Computed values

r2SCAN predicts that Pb5Se4Te (R-3m, no. 166) has a softest optical mode frequency at q = 0 (negative if unstable) of 21.31 cm-1.

PET-OMat-S (machine-learned potential) predicts that Ta2Pt3 (I4/mmm, no. 139) has a softest optical mode frequency at q = 0 (negative if unstable) of 61.14 cm-1.

rVV10 gives Hf2ZrSe4Te2 (P3m1) a softest optical mode frequency at q = 0 (negative if unstable) of 17.72 cm-1.

PBEsol predicts that Lu10PN (P2/m, no. 10) has a softest optical mode frequency at q = 0 (negative if unstable) of 29.00 cm-1.